First-principles data

Q: What does HSE06 give for an isolated sheet of nickel(II) chloride [P6₃mc] (1 layer)?
A: The ionisation energy is 8.1 eV.